First-principles data

| Compound | Case | Theory | Remark | Result |
|---|---|---|---|---|
| amorphous phase of In-Ga-Zn-O with 1:3:2 cation stoichiometry | O atom (bonded to 3 Ga; 3.60 Å from the defect) at an O vacancy holding one H (charge -1; as H on metal; the missing O was bonded to 2 Ga and 1 Zn; nearest metals Ga at 1.5 Å, Ga at 1.7 Å, Zn at 2.3 Å, Ga at 3.2 Å and Ga at 3.3 Å) | LAK on r2SCAN geometries | such values missed their lab check; a learned potential made the glass; metals trap two of the electrons, and in HSE06 such forms are almost never as stable as charge +1 | quadrupole coupling C_Q of ¹⁷O 5.82 MHz |
| amorphous Ga-Zn mixed oxide with a molar Ga-to-Zn ratio of 5:1 | O atom (bonded to 3 Ga at 1.89 to 1.94 Å) (the lower in coupling of 2 such), quenched structure 6, no defects | r2SCAN with semicore states | such values missed their lab check; a learned potential made the glass | quadrupole coupling C_Q of ¹⁷O 4.51 MHz |
| amorphous Ga-Zn mixed oxide with a molar Ga-to-Zn ratio of 2:1 | O atom (bonded to 3 Ga at 1.91 to 1.93 Å), quenched structure 8, no defects | r2SCAN with semicore states | such values missed their lab check; a learned potential made the glass | quadrupole coupling C_Q of ¹⁷O 6.28 MHz |
| amorphous phase of In-Ga-Zn-O with 1:3:6 cation stoichiometry | O atom (bonded to 1 In, 1 Ga and 2 Zn; 3.31 Å from the defect) at an O vacancy holding one H (charge -1; as H on metal; the missing O was bonded to 1 In, 1 Ga and 2 Zn; nearest metals Zn at 1.5 Å, Ga at 1.7 Å, Zn at 2.0 Å, In at 2.6 Å and Ga at 3.5 Å) | r²SCAN | such values missed their lab check; a learned potential made the glass; metals trap two of the electrons, and in HSE06 such forms are almost never as stable as charge +1 | quadrupole coupling C_Q of ¹⁷O -2.37 MHz; field-gradient asymmetry η 0.67 |
| amorphous In-Ga mixed oxide with a molar In-to-Ga ratio of 1:2 | O atom (bonded to 3 Ga; 2.76 Å from the defect) at an O vacancy holding one H (charge -1; as H on metal; the missing O was bonded to 2 In and 2 Ga; nearest metals In at 1.8 Å, Ga at 2.0 Å, In at 2.1 Å, Ga at 2.5 Å and Ga at 3.7 Å) | LAK on r2SCAN geometries | such values missed their lab check; a learned potential made the glass; metals trap two of the electrons, and in HSE06 such forms are almost never as stable as charge +1 | quadrupole coupling C_Q of ¹⁷O 3.50 MHz |
| amorphous phase of In-Ga-Zn-O with 3:2:1 cation stoichiometry | O atom (neighbours In at 2.06 Å (which has 4 O), In at 2.21 Å (5 O), In at 2.21 Å (6 O), In at 2.37 Å (6 O); 2.76 Å from the defect) at an O vacancy (charge +2; the missing O was bonded to 4 In; nearest metals In at 2.2 Å, In at 2.4 Å, In at 2.5 Å, In at 2.5 Å and In at 3.0 Å) | r²SCAN | such values missed their lab check; a learned potential made the glass | quadrupole coupling C_Q of ¹⁷O -2.95 MHz; field-gradient asymmetry η 0.53 |
| amorphous phase of In-Ga-Zn-O with 2:3:1 cation stoichiometry | O atom (bonded to 3 Ga; 2.83 Å from the defect) at an O vacancy with one H 3.9 Å away (charge -1; as H on metal; the missing O was bonded to 1 In, 2 Ga and 1 Zn; the metals nearest to the vacant site are Zn at 1.5 Å, Ga at 1.8 Å, Ga at 2.1 Å, Zn at 2.6 Å and In at 3.6 Å) | LAK on r2SCAN geometries | such values missed their lab check; a learned potential made the glass; metals trap two of the electrons, and in HSE06 such forms are almost never as stable as charge +1 | quadrupole coupling C_Q of ¹⁷O 4.78 MHz |
| amorphous phase of In-Ga-Zn-O with 3:1:1 cation stoichiometry | O atom (bonded to 3 In and 1 Zn; 3.74 Å from the defect) at an O vacancy (charge +2; the missing O was bonded to 3 In; nearest metals In at 2.4 Å, In at 2.5 Å, In at 3.0 Å, Zn at 3.1 Å and In at 3.2 Å) | LAK on r2SCAN geometries | such values missed their lab check; a learned potential made the glass | quadrupole coupling C_Q of ¹⁷O 2.24 MHz |
| amorphous phase of In-Ga-Zn-O with 1:1:4 cation stoichiometry | O atom (bonded to 1 In and 3 Zn; 3.57 Å from the defect) at interstitial H (charge +1; as a hydroxyl; nearest metals Zn at 2.3 Å, Ga at 2.6 Å, Ga at 2.7 Å, In at 2.9 Å and Zn at 2.9 Å) | LAK on r2SCAN geometries | such values missed their lab check; a learned potential made the glass; the sign means little, as η is near 1 | quadrupole coupling C_Q of ¹⁷O -2.64 MHz |
| amorphous In-Ga mixed oxide with a molar In-to-Ga ratio of 1:5 | O atom (of a hydroxyl; neighbours Ga at 1.99 Å (which has 5 O), Ga at 2.18 Å (6 O), In at 2.25 Å (6 O); H at 0.967 Å; 0.97 Å from the defect) at interstitial H (charge -1; as a hydroxyl; nearest metals Ga at 2.4 Å, Ga at 2.7 Å, In at 2.7 Å, Ga at 2.8 Å and In at 3.2 Å) | LAK on r2SCAN geometries | such values missed their lab check; a learned potential made the glass; it may ionize in a larger cell; metals trap two of the electrons, and in HSE06 such forms are almost never as stable as charge +1 | quadrupole coupling C_Q of ¹⁷O -7.03 MHz; field-gradient asymmetry η 0.40 |
| amorphous In-Zn mixed oxide with a molar In-to-Zn ratio of 1:3 | O atom (bonded to 4 Zn; 3.02 Å from the defect) at an O vacancy holding two H (charge +2; as one H on metal and a hydroxyl; the missing O was bonded to 1 In and 3 Zn; nearest metals In at 1.9 Å, Zn at 2.2 Å, Zn at 2.2 Å, Zn at 2.3 Å and In at 3.3 Å) | LAK on r2SCAN geometries | such values missed their lab check; a learned potential made the glass | quadrupole coupling C_Q of ¹⁷O 2.03 MHz |
| amorphous Ga-Zn mixed oxide with a molar Ga-to-Zn ratio of 1:5 | O atom (bonded to 4 Zn; 3.99 Å from the defect) at an O vacancy (charge +2; the missing O was bonded to 2 Ga and 1 Zn; nearest metals Ga at 1.9 Å, Zn at 2.2 Å, Zn at 3.3 Å, Zn at 3.5 Å and Zn at 3.5 Å) | r²SCAN | such values missed their lab check; a learned potential made the glass; includes a lasting rearrangement of the glass | quadrupole coupling C_Q of ¹⁷O 2.88 MHz; field-gradient asymmetry η 0.48 |
| amorphous InGaZnO4 quenched at 3 K/ps | O atom (bonded to 2 In and 1 Zn; to 3 In and 1 Ga without the defect; 3.50 Å from the defect) at an O vacancy holding one H (charge -1; as H on metal; the missing O was bonded to 1 In, 1 Ga and 1 Zn; nearest metals Ga at 1.6 Å, In at 1.9 Å, Zn at 1.9 Å, Ga at 3.2 Å and In at 3.5 Å) | HSE06 on r2SCAN geometries | such values missed their lab check; a learned potential made the glass; metals trap two of the electrons, and in HSE06 such forms are almost never as stable as charge +1; includes a lasting rearrangement of the glass | quadrupole coupling C_Q of ¹⁷O 3.80 MHz |
| amorphous Ga2O3 | O atom (neighbours Ga at 1.88 Å (which has 4 O), Ga at 1.93 Å (4 O), Ga at 1.94 Å (5 O); 2.36 Å from the defect) at an O vacancy (charge 0; the missing O was bonded to 3 Ga; nearest metals Ga at 1.5 Å, Ga at 1.6 Å, Ga at 2.1 Å, Ga at 3.2 Å and Ga at 3.4 Å) | HSE06 on r2SCAN geometries | such values missed their lab check; a learned potential made the glass | quadrupole coupling C_Q of ¹⁷O 5.20 MHz; field-gradient asymmetry η 0.21 |
| amorphous In-Ga-Zn oxide (In:Ga:Zn = 1:4:1) | O atom (bonded to 2 In and 2 Ga; 2.65 Å from the defect) at an O vacancy with one H 3.1 Å away (charge -1; as H on metal; the missing O was bonded to 3 Ga; the metals nearest to the vacant site are Ga at 1.6 Å, Ga at 2.3 Å, Ga at 2.6 Å, Ga at 3.0 Å and Zn at 3.2 Å) | r²SCAN | such values missed their lab check; a learned potential made the glass; it may ionize in a larger cell; metals trap two of the electrons, and in HSE06 such forms are almost never as stable as charge +1; includes a lasting rearrangement of the glass | quadrupole coupling C_Q of ¹⁷O 2.54 MHz; field-gradient asymmetry η 0.79 |
| amorphous In-Zn mixed oxide with a molar In-to-Zn ratio of 2:1 | O atom (bonded to 4 In; 3.56 Å from the defect) at interstitial H (charge +1; as a hydroxyl; nearest metals Zn at 2.4 Å, Zn at 2.5 Å, In at 2.6 Å, Zn at 2.6 Å and Zn at 3.0 Å) | LAK on r2SCAN geometries | such values missed their lab check; a learned potential made the glass | quadrupole coupling C_Q of ¹⁷O 4.34 MHz |
| amorphous Ga-Zn mixed oxide with a molar Ga-to-Zn ratio of 1:2 | O atom (bonded to 3 Ga; 3.01 Å from the defect) at an O vacancy (charge 0; the missing O was bonded to 1 Ga and 2 Zn; nearest metals Zn at 1.3 Å, Ga at 1.6 Å, Zn at 1.7 Å, Zn at 3.4 Å and Ga at 3.5 Å) | HSE06 on r2SCAN geometries | such values missed their lab check; a learned potential made the glass | quadrupole coupling C_Q of ¹⁷O 6.04 MHz |
| amorphous phase of In-Ga-Zn-O with 2:1:3 cation stoichiometry | O atom (bonded to 4 Zn; 3.35 Å from the defect) at an O vacancy holding two H (charge +2; as one H on metal and a hydroxyl; the missing O was bonded to 2 In and 2 Zn; nearest metals In at 2.1 Å, In at 2.2 Å, Zn at 2.6 Å, Zn at 3.1 Å and Zn at 3.2 Å) | HSE06 on r2SCAN geometries | such values missed their lab check; a learned potential made the glass | quadrupole coupling C_Q of ¹⁷O -2.49 MHz |
| amorphous phase of In-Ga-Zn-O with 5:1:6 cation stoichiometry | O atom (bonded to 1 In and 3 Zn; 2.86 Å from the defect) at an O vacancy with one H 2.4 Å away (charge -1; as H on metal; the missing O was bonded to 1 In and 2 Zn; the metals nearest to the vacant site are Zn at 1.5 Å, Zn at 1.6 Å, In at 2.4 Å, Zn at 2.8 Å and Zn at 2.9 Å) | r²SCAN | such values missed their lab check; a learned potential made the glass; it may ionize in a larger cell; metals trap two of the electrons, and in HSE06 such forms are almost never as stable as charge +1 | quadrupole coupling C_Q of ¹⁷O 0.85 MHz; field-gradient asymmetry η 0.81 |
| amorphous Ga-Zn mixed oxide with a molar Ga-to-Zn ratio of 1:1 | O atom (bonded to 4 Zn; 2.67 Å from the defect) at interstitial H (charge -1; as H on metal; nearest metals Ga at 1.5 Å, Zn at 2.1 Å, Ga at 2.7 Å, Zn at 2.9 Å and Ga at 3.1 Å) | r²SCAN | such values missed their lab check; a learned potential made the glass; usually not the lowest form at this charge | quadrupole coupling C_Q of ¹⁷O 3.23 MHz; field-gradient asymmetry η 0.59 |
| amorphous In-Zn mixed oxide with a molar In-to-Zn ratio of 1:5 | O atom (bonded to 1 In and 3 Zn at 1.96 to 2.14 Å), quenched structure 5, no defects | r2SCAN with semicore states | such values missed their lab check; a learned potential made the glass | quadrupole coupling C_Q of ¹⁷O 1.85 MHz |
| amorphous In-Ga oxide (In:Ga = 2:1) | O atom (bonded to 3 In and 1 Ga; 3.24 Å from the defect) at an O vacancy (charge +2; the missing O was bonded to 2 In and 2 Ga; nearest metals In at 2.1 Å, Ga at 2.2 Å, In at 2.2 Å, Ga at 2.5 Å and Ga at 3.7 Å) | r²SCAN | such values missed their lab check; a learned potential made the glass | quadrupole coupling C_Q of ¹⁷O 1.91 MHz; field-gradient asymmetry η 0.83 |
| amorphous-phase In2O3 | O atom (bonded to 3 In; 3.57 Å from the defect) at an O vacancy holding two H (charge 0; as two H on metals; the missing O was bonded to 4 In; nearest metals In at 2.1 Å, In at 2.2 Å, In at 2.4 Å, In at 2.9 Å and In at 3.9 Å) | r²SCAN | such values missed their lab check; a learned potential made the glass | quadrupole coupling C_Q of ¹⁷O 5.55 MHz; field-gradient asymmetry η 0.58 |
| amorphous In-Ga mixed oxide with a molar In-to-Ga ratio of 3:1 | O atom (bonded to 4 In; 3.34 Å from the defect) at an O vacancy (charge 0; the missing O was bonded to 4 In; nearest metals In at 1.5 Å, In at 2.2 Å, In at 2.2 Å, In at 2.5 Å and In at 3.7 Å) | HSE06 on r2SCAN geometries | such values missed their lab check; a learned potential made the glass | quadrupole coupling C_Q of ¹⁷O -2.62 MHz |
| amorphous phase of In-Ga-Zn-O with 10:1:1 cation stoichiometry | O atom (bonded to 4 In at 2.09 to 2.53 Å), quenched structure 5, no defects | r2SCAN with semicore states | such values missed their lab check; a learned potential made the glass | quadrupole coupling C_Q of ¹⁷O 2.80 MHz |
| amorphous In-Ga-Zn oxide (In:Ga:Zn = 3:1:2) | O atom (bonded to 3 In and 1 Ga; 3.24 Å from the defect) at interstitial H (charge +1; as a hydroxyl; nearest metals Ga at 2.3 Å, In at 2.7 Å, In at 2.7 Å, In at 2.9 Å and In at 2.9 Å) | LAK on r2SCAN geometries | such values missed their lab check; a learned potential made the glass; includes a lasting rearrangement of the glass | quadrupole coupling C_Q of ¹⁷O 2.42 MHz |
| amorphous In-Zn mixed oxide with a molar In-to-Zn ratio of 5:1 | O atom (bonded to 3 In and 1 Zn; 3.35 Å from the defect) at an O vacancy (charge +2; the missing O was bonded to 4 In; nearest metals In at 2.1 Å, In at 2.4 Å, In at 2.6 Å, In at 3.1 Å and In at 3.1 Å) | LAK on r2SCAN geometries | such values missed their lab check; a learned potential made the glass | quadrupole coupling C_Q of ¹⁷O -1.62 MHz |
| amorphous In-Zn mixed oxide with a molar In-to-Zn ratio of 1:1 | O atom (bonded to 4 Zn; 3.73 Å from the defect) at an O vacancy with one H 3.6 Å away (charge -1; as H on metal; the missing O was bonded to 1 In and 3 Zn; the metals nearest to the vacant site are In at 2.0 Å, Zn at 2.1 Å, In at 2.4 Å, In at 2.6 Å and Zn at 3.1 Å) | HSE06 on r2SCAN geometries | such values missed their lab check; a learned potential made the glass; it may ionize in a larger cell; metals trap two of the electrons, and in HSE06 such forms are almost never as stable as charge +1 | quadrupole coupling C_Q of ¹⁷O 2.63 MHz |
| amorphous phase of In-Ga-Zn-O with 2:1:1 cation stoichiometry | O atom (bonded to 2 In, 1 Ga and 1 Zn; 3.24 Å from the defect) at an O vacancy holding one H (charge +1; as H on metal; the missing O was bonded to 1 In, 2 Ga and 1 Zn; nearest metals Ga at 1.8 Å, Zn at 1.8 Å, In at 2.2 Å, Ga at 2.9 Å and In at 3.7 Å) | LAK on r2SCAN geometries | such values missed their lab check; a learned potential made the glass | quadrupole coupling C_Q of ¹⁷O 1.76 MHz |
| amorphous In-Zn mixed oxide with a molar In-to-Zn ratio of 1:2 | O atom (bonded to 2 In and 2 Zn; 3.29 Å from the defect) at an O vacancy (charge 0; the missing O was bonded to 3 Zn; nearest metals Zn at 1.5 Å, Zn at 1.7 Å, Zn at 1.7 Å, Zn at 2.9 Å and Zn at 3.2 Å) | HSE06 on r2SCAN geometries | such values missed their lab check; a learned potential made the glass | quadrupole coupling C_Q of ¹⁷O -2.33 MHz |
| amorphous phase of In-Ga-Zn-O with 4:1:1 cation stoichiometry | O atom (bonded to 1 In and 3 Zn at 1.94 to 2.16 Å), quenched structure 6, no defects | LAK on r2SCAN geometries | such values missed their lab check; a learned potential made the glass | quadrupole coupling C_Q of ¹⁷O 2.33 MHz |
| amorphous phase of In-Ga-Zn-O with 2:1:2 cation stoichiometry | O atom (of a hydroxyl; neighbours Zn at 2.06 Å (which has 4 O), In at 2.17 Å (6 O), In at 2.36 Å (4 O); H at 0.993 Å; 0.99 Å from the defect) at interstitial H (charge -1; as a hydroxyl; nearest metals In at 2.6 Å, Zn at 2.6 Å, Zn at 2.6 Å, In at 2.7 Å and In at 2.8 Å) | HSE06 on r2SCAN geometries | such values missed their lab check; a learned potential made the glass; it may ionize in a larger cell; metals trap two of the electrons, and in HSE06 such forms are almost never as stable as charge +1 | quadrupole coupling C_Q of ¹⁷O -4.63 MHz; field-gradient asymmetry η 0.70 |